We ran RPBE on interfacial-region C adatom dangling bond, hollow site, 3 × Si back bonds, SiO2 on polar 4H-SiC, model 3 (0.5 Å into the amorphous SiO2 from interface 1, the Si face, (0001), of 4H-SiC against SiO2, total charge 0, reaction: C• + H2 → C-H + H) (remark: one path at one site in one model; the reactants have a lower arrangement; no saddle lies above both ends; the same calculation in HSE06 missed its lab check) and found that its barrier for the forward reaction is 0.00 eV.

When an O atom (bonded to 2 Ga and 1 Zn; 2.53 Å from the defect) at an O vacancy holding two H (charge 0; as two H on metals; the missing O was bonded to 2 Ga and 1 Zn; nearest metals Ga at 1.7 Å, Ga at 1.9 Å, Zn at 2.0 Å, Ga at 3.0 Å and Ga at 3.2 Å) in amorphous GaZnO_x (Ga/Zn = 5/1) is calculated with DFT-r2SCAN (remark: not checked against measurements; a learned potential made the glass; with the core hole its sign may differ), the initial-state contribution to the O 1s binding energy shift from the average over O atoms in the defect-free film is 0.16 eV and the change in the atom's initial-state O 1s binding energy on introducing the defect is 0.16 eV.

When an O atom (bonded to 2 In and 2 Zn at 2.10 to 2.20 Å) in amorphous In-Zn oxide (In:Zn = 1:3) (defect-free, quenched sample 5) is calculated with HSE06 on r²SCAN geometries (remark: such values missed their lab check; a learned potential made the glass), the ¹⁷O quadrupolar coupling constant C_Q is 3.49 MHz.

We ran DD-r²SCAN on Ti incorporated on the W sublattice in 2H-WSe2 [P6_3/mmc, No. 194] (total magnetization (μB): 0 for q = 0, 1 for q = -1) (remark: the spin is unsure) and found that its total mass-weighted distortion ΔQ (0/-1) is 0.46 amu^½ Å and its max. atomic displacement, 0/-1 is 0.01 Å.

We ran optB88-vdW//rev-vdW-DF2 on the reaction TiCpCl3(g) + 17 AlH(CH3)2(g) → TiAl(s) + 13 Al(CH3)3(g) + 3 AlCl(g) + 7/2 H2(g) (remark: this method missed its lab check, putting depositions too far uphill) and found that its electronic energy of reaction is -4.82 eV, its reaction free energy at 200 °C with each gas at 1 bar is -4.18 eV, its reaction free energy at 300 °C with each gas at 1 bar is -4.25 eV and its reaction free energy at 400 °C with each gas at 1 bar is -4.30 eV.

When the product complex of the gas-phase protolysis Ru(MeCp)2 + HCl → Ru(MeCp)Cl + MeCpH (singlet; MeCpH: 1-methylcyclopentadiene) is calculated with ωB97X-D3(BJ), the ruthenium–carbon distance for the bond that the reaction cleaves is 2.12 Å, the Mayer bond order (MBO) of the Ru–C bond cleaved during the reaction is 2.33, the hydrogen–chlorine distance for the bond that the reaction cleaves is 2.45 Å, the Mayer bond order (MBO) of the H–Cl bond cleaved during the reaction is 0.00, the Ru–Cl distance (bond formed in the reaction) is 2.41 Å and the MBO of the Ru–Cl bond that forms in the reaction is 0.76.

When a complex of a missing B atom and Si incorporated on the B sublattice in zincblende BN (charge +1, spin 3/2, about Cs symmetry, nucleus: N with 2 B at 1.52 Å and 1 Si at 1.65 Å, 2.6 Å from the atom with the most spin) is calculated with r²SCAN on HSE06 geometries (remark: in a test radical the isotropic part was over 25% off the all-electron value), the ¹⁴N isotropic hyperfine coupling constant is 19.8 MHz and the dipolar hyperfine coupling T of ¹⁴N (A∥ = A_iso + 2T) is 5.30 MHz.

We ran rev-vdW-DF2 on solid Co(C15H23Si2)2 (C15H23Si2 has SMILES C[Si](C)(C)c1cc([Si](C)(C)C)[c-]2ccccc12) (P21/c molecular crystal with 4 formula units in the primitive unit cell) (remark: this method missed its lab check on differences between like compounds; this functional's sublimation energies depend on the pseudopotentials) and found that its electronic sublimation energy (no vibrational corrections) is 160.3 kJ mol⁻¹, its ΔH_sub(298 K) estimated as ΔE_static − 2RT is 155.3 kJ mol⁻¹, its E_coh (relative to isolated molecules at the in-crystal geometry) is 168.1 kJ mol⁻¹ and its negative of the intramolecular strain energy in the crystal is -7.8 kJ mol⁻¹.

When an O atom (neighbours Ga at 1.86 Å (which has 4 O), In at 2.06 Å (4 O), In at 2.14 Å (5 O)) in amorphous In-Ga oxide (In:Ga = 1:2) (defect-free, quenched sample 8, 1 eV broadening, energy scale calibrated to ZnO's measured peak) is calculated with r²SCAN with a full core hole (remark: such values missed their lab check; a learned potential made the glass), the rising-edge energy at 0.25 Mb in the O K-edge absorption spectrum is 531.81 eV, the center of gravity of the O K-edge absorption from 528 to 548 eV is 538.35 eV, the photon energy of the 1st of 3 absorption maxima at the oxygen K edge is 533.0 eV, the position of the 2nd of 3 oxygen K-edge absorption peaks is 537.1 eV and the O K-edge XAS peak energy E_peak (3rd of 3) is 540.6 eV.

We ran rev-vdW-DF2 on an adsorbed Zn monomer on ML 1T-HfS2 (remark: the same calculation in r2SCAN+rVV10 missed its lab check on metal adatoms) and found that its energy of adsorption from the free atom (negative for stable adsorption) is -0.165 eV.

When a complex of Mg incorporated on the In sublattice and Ga incorporated on the In sublattice in bixbyite In2O3 (charge 0, spin 1/2, on the In site with 6 O at a mean 2.18 Å and the In site with 6 O at a mean 2.19 Å, about C1 symmetry, nucleus: Mg with 6 O at 2.09 to 2.19 Å, part of the defect, 2.15 Å from the atom with the most spin) is calculated with r²SCAN on HSE06 geometries (remark: a lower, rearranged state exists), the e²qQ/h for ²⁵Mg is -4.15 MHz and the net spin within the atom's Voronoi cell is -0.007 electrons.

When Pt incorporated on the Ge sublattice in ordered GeSe0.25S0.75 [P-1, No. 2] (ordered alloy, host site 2i (neighbors: 2 × S, 1 × Se, ⟨d⟩ = 2.48 Å)) is calculated with r²SCAN+rVV10 with HSE06 band edges (remark: such peaks were too low in GaN), the vertical emission energy for radiative electron capture by the 0 state is 0.40 eV.

When planar-constrained hexagonal h-AlN with 8.33% of the cations replaced by Ca and 8.33% by Ti (εxx = εyy = -3% referred to the wurtzite phase's (0001) plane, one SQS realization, Al40Ca4Ti4N48) is calculated with HSE06 on r²SCAN+rVV10 geometries (remark: not checked against measurements), the valence band maximum relative to that of the wurtzite film, aligned at the anions is 0.68 eV and the bottom of the conduction band relative to that in the wurtzite film after aligning at the anion sites is 0.28 eV.

When the second intermediate state on the reaction path for Si–Ge bond rupture by HF in water-solvated SiF3-Ge(SiH3)3 (cluster model for SiGe) (3 further explicit waters, etchant at 1 mol/L, associative path; at this point: with the bond broken and a new group on the center) is calculated with B3LYP-D4/C-PCM, the Si–Ge(leaving group) distance is 4.138 Å.

We ran HSE06-D3(BJ)//r²SCAN+rVV10 on the etch step *OH + *OH → *O + H2O(g) (H2O forming from OH and a neighbouring OH; once the site has reacted with 2 HCl) on clean β-Ga2O3(010) surface (supercell cross-section 1.37 nm²) (remark: not checked against measurements; a higher saddle may lie on the way; includes a rearrangement after desorption; the initial surface may have a lower form; the saddle covers only a later part of the step; the surface is metastable, as it has a lower form) and found that its ΔE_overall (maximum of later-state minus earlier-state energy, incl. desorption) is 2.44 eV.

We ran r²SCAN+rVV10 on the ligand transfer F* + TiCl4 → Cl* + TiFCl3, which hands Cl to a top Sn atom (originally bonded to 6 F; already with 1 Cl in place of as many F) on SnF4 (001) (1.65 nm^2 surface supercell) (remark: the product has a lower form) and found that its length of the newly formed Cl-Sn bond in the product is 2.52 Å.

We ran r²SCAN on r²SCAN+rVV10 geometries on a surface Cu atom (bonded to 9 Cu, and to Cl and W of the adsorbate; 0.1 Å above the adsorbate-free surface's top heavy atom; one of 3 alike) beside the adsorbed product of the step WCl5 → WCl4* + Cl* on uncovered (111) face of copper (surface coverage 1.14 nm⁻²) (remark: may be in another magnetic state; the product may have lower forms) and found that its ground-state partial charge on Cu from Bader analysis is 0.13 e, its Bader atomic charge q(Cu) in the core-hole final state, hole charge counted is 0.64 e and its difference between the highest and lowest initial-state Cu 2p3/2 shifts of like atoms is 0.22 eV.

We ran r²SCAN on HSE06 geometries on Al on Zr's site next to Ge on Zr's site in monoclinic ZrO2 [P21/c] (charge 0, spin 1/2, about C1 symmetry, nucleus: Al with 6 O at 1.88 to 2.01 Å, part of the defect, 1.93 Å from the atom with the most spin) (remark: a lower, rearranged state exists; the isotropic part lacks core polarization) and found that its ²⁷Al isotropic hyperfine coupling constant is -21.0 MHz and its ²⁷Al dipolar hyperfine coupling b (A∥ = a_iso + 2b) is 0.93 MHz.

We ran G0W0@ωB97X-D3(BJ)//ωB97X-D3(BJ) on gaseous MoCpMe(CO) (name: carbonyl(cyclopentadienyl)(methyl)molybdenum) (remark: not checked against measurements; a ground state's spin is unsure) and found that its EB of occupied level 1 (numbered from the HOMO, degenerate levels grouped) is 6.9 eV, its EB of occupied level 2 (numbered from the HOMO, degenerate levels grouped) is 7.2 eV, its EB of occupied level 3 (numbered from the HOMO, degenerate levels grouped) is 7.5 eV, its EB of occupied level 4 (numbered from the HOMO, degenerate levels grouped) is 7.7 eV, its EB of occupied level 5 (numbered from the HOMO, degenerate levels grouped) is 8.8 eV and its EB of occupied level 6 (numbered from the HOMO, degenerate levels grouped) is 9.1 eV.

When a Ga atom (bonded to 4 O; 2.73 Å from the defect) at interstitial H (charge +1; as a hydroxyl; nearest metals Ga at 2.3 Å, Ga at 2.4 Å, Ga at 2.7 Å, Ga at 3.0 Å and Ga at 3.0 Å) in amorphous multicomponent oxide with In, Ga and Zn cations in a mole ratio of 1:4:1 is calculated with DFT-r2SCAN (remark: such values missed their lab check; a learned potential made the glass), the NQCC C_Q for Ga-71 is 21.6 MHz and the electric field gradient asymmetry parameter is 0.49.

We ran r²SCAN+rVV10 on rescaled rev-vdW-DF2 geometries on the Rh_Ir defect 2.3 Å beneath the Al/Ir-terminated (110) surface of IrAl (remark: the same calculation in rev-vdW-DF2 missed its lab check on pure metals) and found that its E_sub (Rh replacing Ir, solid Rh and Ir as references) is -0.26 eV and its energy of segregation from the corresponding site 4.4 Å deep to this site (negative if favorable) is -0.07 eV.

When a surface Co atom (bonded to 9 Co, and to N of the adsorbate; 0.1 Å above the adsorbate-free surface's top heavy atom) beside the adsorbed product of the step NH3 → NH2* + H* (NH3 dissociates at a bond to H) on bare Co(0001) (coverage 1.19 per nm²) is calculated with PBEsol ΔSCF on r²SCAN+rVV10 geometries (remark: its calibration, in a metal, may not carry over; the product may have lower forms; about the mean of a spin-split line), the Co 2p3/2 binding energy (referenced to the Fermi level, calibrated to one measured line) is 778.33 eV.

When amorphous Y2O3 with one added Zn atom (charge 0 e, most stable site in each amorphous cell, cell-averaged) is calculated with DFT-r2SCAN (remark: this method missed its lab check; a learned potential made the glass), the nearest-neighbour distance from Zn is 2.02 Å.

When a ferroelectric o-phase (Pca21) Hf0.5Zr0.5O2 (001) layer between two grounded Ti-terminated TiN (111) contacts (8 cation planes thick, ordered alloy, rock-salt TiN strained to fit the film, abrupt single-domain model, polarization counted from cubic fluorite, with Sc in place of all the outermost cations and 1/2 O removed for each outermost cation at its top interface, polarized away from the top interface) is calculated with r²SCAN+rVV10 (remark: not checked against measurements; the film became distorted at an interface), the internal electric field along the film normal (positive along the polarization) is -9.1 MV/cm.

We ran binary-encounter-Bethe (BEB) theory on G0W0 levels//ωB97X-D3(BJ) on gaseous MnCl(CO) (name: carbonylchloromanganese) (remark: not checked against measurements) and found that its total EI cross section (50 eV) is 9.42 Å², its total EI cross section (70 eV) is 10.2 Å², its total EI cross section (100 eV) is 10.2 Å², its total EI cross section (200 eV) is 8.58 Å², its total EI cross section (500 eV) is 5.35 Å² and its total EI cross section (1000 eV) is 3.33 Å².

We ran r²SCAN+rVV10//rev-vdW-DF2 on CoCl2* dissociation to CoCl* and Cl* on the Al/Co-terminated CoAl(110) surface at a preadsorbed CH3 coverage of 6.6 nm⁻² (cell cross-section 0.91 nm^2) (remark: the same calculation in rev-vdW-DF2 missed its lab check on clean surfaces' barriers; the energy of spin polarization is rev-vdW-DF2's; the layer rearranges into a higher form than its reference, and a lower one may exist; the slab's lower magnetic state isn't used; may be off by tenths of an eV, from the treatment of spin) and found that its barrier height from the adsorbed reactant to the transition state is 0.69 eV.

When a complex of a missing O atom and P incorporated on the Ge sublattice in quartz-type GeO2 (charge -1, C1 symmetry, local vibrational mode: the highest of 7, mainly a stretch of O-P) is calculated with PBEsol at r²SCAN's lattice (remark: its lab check passed, but had no case like this), the harm. freq. is 1181 cm⁻¹.

We ran PBEsol ΔSCF on r²SCAN+rVV10 geometries on a Cl atom (in Cl3Ti; bonded to Ti; accepting an H bond from O; one of 3 alike) of the adsorbed product of the step O-H* + TiCl4 → O-TiCl3* + HCl on a-Ta2O5 with OH coverage of 4.7 nm⁻² (surface coverage 0.79 nm⁻²) (remark: its lab check passed, but had no case like this; one small patch, and a learned potential made the glass; the surface is metastable, as it has a lower form; the product may have lower forms) and found that its Cl 2p3/2 core-level binding energy (CLBE, from the surface's pre-adsorption vacuum level, aligned to one measured peak) is 203.16 eV.

When bulk GaAs (F-43m) in which 3.12% of the gallium sites are occupied by mercury (impurity density 6.9×10²⁰ cm⁻³) (periodically doped with neutral impurities, r2SCAN cell parameters from before doping, excluding SOC) is calculated with DFT-r2SCAN (remark: not checked against measurements), the E_VBM − EF (pristine host, rigid bands, equal hole concentration) is 0.225 eV and the rigid-band density of states at the Fermi level of the undoped host at the same hole concentration is 4.7e+21 per eV per cm³.

When amorphous Si2N2O with one added Au atom (charge 0 e, most stable site in each amorphous cell, cell-averaged) is calculated with DFT-r2SCAN (remark: this method missed its lab check; a learned potential made the glass; charge or spin leaves the guest in some cells), the nearest-neighbour distance from Au is 2.19 Å.

We ran rev-vdW-DF2 on acac* → CH3C(O)CHC(CH2)O* + H* on the Rh(100) surface (acac: acetylacetonate) (remark: not checked against measurements) and found that its energy of reaction with all species adsorbed separately is -0.43 eV.

When P on the Ga site in cubic GaP (charge -1, spin 1/2, about C3v symmetry, nucleus: P with 3 Ga at 2.32 Å, 3.2 Å from the atom with the most spin) is calculated with DFT-HSE06, the net spin within the atom's Voronoi cell is 0.024 electrons, the site-projected net spin of s character (PAW sphere) is 0.001 electrons, the p-orbital spin population in the atom's PAW sphere is 0.006 electrons and the Nd↑ − Nd↓ in the atom's PAW sphere is 0.001 electrons.